{"formula": "Ba3Mo4O12", "sg": "Im-3m", "xc": "r2SCAN+rVV10", "maximum on-site magnetic moment [μB]": 0.79, "J_s [T]": 0.00, "spin polarization ratio at the Fermi energy (absolute value) [%]": 32, "ferromagnetic stabilization energy relative to the lowest competing magnetic order [meV per magnetic atom]": 23}
{"formula": "Pa2Se", "sg": "P4/nmm", "xc": "r²SCAN", "remark": "the magnetic order is undecided", "maximum on-site magnetic moment [μB]": 0.59, "J_s [T]": 0.00, "spin polarization ratio at the Fermi energy (absolute value) [%]": 0.00, "ferromagnetic stabilization energy relative to the lowest competing magnetic order [meV per magnetic atom]": -4}
{"formula": "tetragonal MoTc6Ge", "sg": "P4/mmm", "xc": "r²SCAN", "maximum on-site magnetic moment [μB]": 0.81, "J_s [T]": 0.00, "spin polarization ratio at the Fermi energy (absolute value) [%]": 0.00}
{"formula": "tetragonal La3RuON4", "sg": "I4/mcm", "xc": "r2SCAN+rVV10", "maximum on-site magnetic moment [μB]": 0.48, "J_s [T]": 0.11, "spin polarization ratio at the Fermi energy (absolute value) [%]": 64, "ferromagnetic stabilization energy relative to the lowest competing magnetic order [meV per magnetic atom]": 9}
{"formula": "Ti4CAs3", "sg": "P63/mmc", "xc": "r²SCAN", "maximum on-site magnetic moment [μB]": 0.44, "J_s [T]": 0.15, "spin polarization ratio at the Fermi energy (absolute value) [%]": 14, "ferromagnetic stabilization energy relative to the lowest competing magnetic order [meV per magnetic atom]": 6}
{"formula": "monoclinic Co3Ni2Pt3Cu", "sg": "C2", "xc": "r²SCAN", "maximum on-site magnetic moment [μB]": 2.14, "J_s [T]": 0.88, "spin polarization ratio at the Fermi energy (absolute value) [%]": 57, "ferromagnetic stabilization energy relative to the lowest competing magnetic order [meV per magnetic atom]": 74}
{"formula": "cubic Ni2GaO4", "sg": "Fd-3m", "xc": "r²SCAN", "maximum on-site magnetic moment [μB]": 1.33, "J_s [T]": 0.51, "spin polarization ratio at the Fermi energy (absolute value) [%]": 100, "ferromagnetic stabilization energy relative to the lowest competing magnetic order [meV per magnetic atom]": 8}
{"formula": "rhombohedral ScNb3O6", "sg": "R-3", "xc": "r2SCANh", "maximum on-site magnetic moment [μB]": 0.14, "J_s [T]": 0.00}
{"formula": "TiVCo2Sb2", "sg": "I-42d", "xc": "r²SCAN", "maximum on-site magnetic moment [μB]": 1.51, "J_s [T]": 0.12, "spin polarization ratio at the Fermi energy (absolute value) [%]": 100, "ferromagnetic stabilization energy relative to the lowest competing magnetic order [meV per magnetic atom]": 48}
{"formula": "tetragonal YMo2Al4B", "sg": "I4/mmm", "xc": "r²SCAN", "maximum on-site magnetic moment [μB]": 0.56, "J_s [T]": 0.15, "spin polarization ratio at the Fermi energy (absolute value) [%]": 8, "ferromagnetic stabilization energy relative to the lowest competing magnetic order [meV per magnetic atom]": 9.5}
{"formula": "tetragonal ZnCrTe2", "sg": "I-42d", "xc": "r²SCAN", "maximum on-site magnetic moment [μB]": 3.70, "J_s [T]": 0.39, "spin polarization ratio at the Fermi energy (absolute value) [%]": 100, "ferromagnetic stabilization energy relative to the lowest competing magnetic order [meV per magnetic atom]": 49}
{"formula": "orthorhombic K3SnBi2", "sg": "Cmcm", "xc": "r2SCAN+rVV10", "maximum on-site magnetic moment [μB]": 0.20, "J_s [T]": 0.00, "spin polarization ratio at the Fermi energy (absolute value) [%]": 0.00, "ferromagnetic stabilization energy relative to the lowest competing magnetic order [meV per magnetic atom]": -15}
{"formula": "NiPt3O6", "sg": "Pbam", "xc": "r2SCAN+U", "maximum on-site magnetic moment [μB]": 1.73, "J_s [T]": 0.00, "ferromagnetic stabilization energy relative to the lowest competing magnetic order [meV per magnetic atom]": -4}
{"formula": "tetragonal Ca2AgNi2V3O12", "sg": "I4_1/acd", "xc": "r2SCAN+U", "remark": "the magnetic order is undecided", "maximum on-site magnetic moment [μB]": 1.70, "J_s [T]": 0.00, "ferromagnetic stabilization energy relative to the lowest competing magnetic order [meV per magnetic atom]": -1}
{"formula": "triclinic CuPdO3", "sg": "P-1", "xc": "r2SCAN+U", "maximum on-site magnetic moment [μB]": 0.65, "J_s [T]": 0.00, "ferromagnetic stabilization energy relative to the lowest competing magnetic order [meV per magnetic atom]": -20}
{"formula": "monoclinic ScCr2Nb3O12", "sg": "P2/c", "xc": "r²SCAN", "maximum on-site magnetic moment [μB]": 2.40, "J_s [T]": 0.00, "ferromagnetic stabilization energy relative to the lowest competing magnetic order [meV per magnetic atom]": -2}
{"formula": "orthorhombic MgCo2Ti9I6", "sg": "Pmm2", "xc": "r²SCAN", "remark": "the magnetic order is undecided", "maximum on-site magnetic moment [μB]": 1.64, "J_s [T]": 0.06, "spin polarization ratio at the Fermi energy (absolute value) [%]": 2, "ferromagnetic stabilization energy relative to the lowest competing magnetic order [meV per magnetic atom]": 0.0}
{"formula": "Bi2FeGaO6", "sg": "Pc", "xc": "r2SCAN+U", "maximum on-site magnetic moment [μB]": 3.91, "J_s [T]": 0.00, "ferromagnetic stabilization energy relative to the lowest competing magnetic order [meV per magnetic atom]": -150}
{"formula": "monoclinic Cu2NiSiO4", "sg": "P2/m", "xc": "r2SCAN+U", "maximum on-site magnetic moment [μB]": 1.66, "J_s [T]": 0.00, "ferromagnetic stabilization energy relative to the lowest competing magnetic order [meV per magnetic atom]": -7}
{"formula": "Ag2NiGeO4", "sg": "P2/m", "xc": "r2SCAN+U", "maximum on-site magnetic moment [μB]": 1.68, "J_s [T]": 0.00, "ferromagnetic stabilization energy relative to the lowest competing magnetic order [meV per magnetic atom]": -6}
{"formula": "trigonal Ni4Ta2O9", "sg": "P-3c1", "xc": "r²SCAN", "maximum on-site magnetic moment [μB]": 1.64, "J_s [T]": 0.00, "ferromagnetic stabilization energy relative to the lowest competing magnetic order [meV per magnetic atom]": -13}
{"formula": "trigonal Y4N3Br", "sg": "P3m1", "xc": "r2SCAN+rVV10", "remark": "the magnetic order is undecided", "maximum on-site magnetic moment [μB]": 0.14, "J_s [T]": 0.06, "spin polarization ratio at the Fermi energy (absolute value) [%]": 12}
{"formula": "tetragonal Cu15In4CrS20", "sg": "I-4", "xc": "r2SCAN+rVV10", "maximum on-site magnetic moment [μB]": 2.10, "J_s [T]": 0.00, "spin polarization ratio at the Fermi energy (absolute value) [%]": 0.00, "ferromagnetic stabilization energy relative to the lowest competing magnetic order [meV per magnetic atom]": -8}
{"formula": "monoclinic NaNi2O4", "sg": "P2_1/m", "xc": "r2SCAN+U", "remark": "the magnetic order is undecided", "maximum on-site magnetic moment [μB]": 0.94, "J_s [T]": 0.15, "ferromagnetic stabilization energy relative to the lowest competing magnetic order [meV per magnetic atom]": 0.0}
{"formula": "tetragonal Mn3Al", "sg": "I4/mmm", "xc": "r²SCAN", "maximum on-site magnetic moment [μB]": 3.61, "J_s [T]": 0.44, "spin polarization ratio at the Fermi energy (absolute value) [%]": 79, "ferromagnetic stabilization energy relative to the lowest competing magnetic order [meV per magnetic atom]": -146}
{"formula": "Mn2Fe3Ge3", "sg": "Cmcm", "xc": "r²SCAN", "remark": "the magnetic order is undecided", "maximum on-site magnetic moment [μB]": 2.89, "J_s [T]": 1.44, "spin polarization ratio at the Fermi energy (absolute value) [%]": 38, "ferromagnetic stabilization energy relative to the lowest competing magnetic order [meV per magnetic atom]": 0.0}
{"formula": "orthorhombic FeGaRh2O6", "sg": "Pmmn", "xc": "r2SCAN+U", "maximum on-site magnetic moment [μB]": 3.75, "J_s [T]": 0.00, "ferromagnetic stabilization energy relative to the lowest competing magnetic order [meV per magnetic atom]": -137.7}
{"formula": "rhombohedral Ta5Fe6GeSb4", "sg": "R3m", "xc": "r²SCAN", "maximum on-site magnetic moment [μB]": 2.01, "J_s [T]": 0.04, "spin polarization ratio at the Fermi energy (absolute value) [%]": 0.00, "ferromagnetic stabilization energy relative to the lowest competing magnetic order [meV per magnetic atom]": -43}
{"formula": "tetragonal Ca3YCu4O8", "sg": "I4/mmm", "xc": "r²SCAN", "maximum on-site magnetic moment [μB]": 0.23, "J_s [T]": 0.00, "spin polarization ratio at the Fermi energy (absolute value) [%]": 0.00, "ferromagnetic stabilization energy relative to the lowest competing magnetic order [meV per magnetic atom]": -7}
{"formula": "Gd2NpO6", "sg": "Immm", "xc": "r2SCAN+U", "remark": "the magnetic order is undecided", "maximum on-site magnetic moment [μB]": 6.85, "J_s [T]": 1.51, "ferromagnetic stabilization energy relative to the lowest competing magnetic order [meV per magnetic atom]": 0.0}
{"formula": "orthorhombic MgFe2F6", "sg": "Pnnm", "xc": "r2SCAN+U", "maximum on-site magnetic moment [μB]": 3.44, "J_s [T]": 0.00, "ferromagnetic stabilization energy relative to the lowest competing magnetic order [meV per magnetic atom]": -11}
{"formula": "PrCdZnFeO6", "sg": "P21", "xc": "r²SCAN", "remark": "4f moments left out", "maximum on-site magnetic moment [μB]": 2.40, "J_s [T]": 0.00, "ferromagnetic stabilization energy relative to the lowest competing magnetic order [meV per magnetic atom]": -8.1}